[HSE06 on r2SCAN geometries] non-crystalline InGaZnO4, H atom (of a hydroxyl; nearest O at 1.002 and 1.62 Å; its O has Zn at 2.01 Å (which has 4 O), Zn at 2.02 Å (5 O), In at 2.17 Å (6 O)) at an O vacancy holding two H (charge +2; as one H on metal and a hydroxyl; the missing O was bonded to 1 In, 1 Ga and 1 Zn; nearest metals Ga at 1.8 Å, In at 2.4 Å, Zn at 2.5 Å, Zn at 3.0 Å and Ga at 3.6 Å) (remark: such values missed their lab check, which had only other elements; a learned potential made the glass): ²H quadrupole coupling constant C_Q = 0.186 MHz, asymmetry parameter η of the electric field gradient tensor = 0.02